DFT results

We ran finite-field PBEsol on those unreacted O-H bonds that were held in place (5 per cell) around the step O-H* + Ir(EtCp)(cod) → O-Ir(cod)* + EtCpH (cod = 1,5-cyclooctadiene) on alpha-cristobalite SiO2 (101) surface carrying 4.9 × 10¹⁴ single silanols/cm² (1.6 nm² surface cell) (remark: not checked against measurements; another conformer than in r2SCAN+rVV10; each bond is taken as a local mode) and found that its total infrared stretching intensity before the reaction step, polarised perpendicular to the surface is 35 km/mol.